DFT results

Task: estimate the DFT-PBEsol result for TiGeSi (Fdd2, no. 43).
Answer: DOS within ~0.2 eV of EF 0.373 states/eV per atom